DFT results

formula	space group	functional	cell volume per atom [Å³ per atom]
monoclinic Tb₁₉As₇Se₁₈	Cm, monoclinic	r²SCAN+rVV10	27